compound	symmetry	system	method	remark	volume change per Bi atom (from the pure host) [Å³]
GaAs	F-43m	ordered Bi-for-As substitution (1 per 8 As sites), modeled as electrically neutral Ga8As7Bi in a F-43m cell	r2SCAN	good to about 1 Å³	16.9